When a C atom (in C5HF6O2; bonded to H and 2 C) of reacted hexafluoroacetylacetone (enol) (split into C5HF6O2 (on Hf) and H (on O)) on hydroxylated m-HfO2(-111) surface with terminal OH, bridging OH and H2O coverages of 2.3, 2.3 and 2.3 nm⁻² (coverage 0.76 per nm²) is calculated with PBEsol ΔSCF on r²SCAN+rVV10 geometries (remark: its lab check passed, but had no case like this; other products may be lower), the core-level C 1s binding energy (from the vacuum level of the adsorbate-free surface, calibrated to one measured line) is 289.78 eV.